DFT results

PBEsol gives the band of the Si-H stretch of SiH bonded to three Si (one mode per cell) at the reacting site after the step NH3(g) → NH2* + H* (at the two atoms of one dimer (bare Si and bare Si)) on adsorbate-free Si(001)-(2x1) (2.4 nm² cell) (remark: not checked against measurements; the product may have lower forms; rough, from few k-points) an in-plane IR intensity per cell (x + y) of 27 km/mol.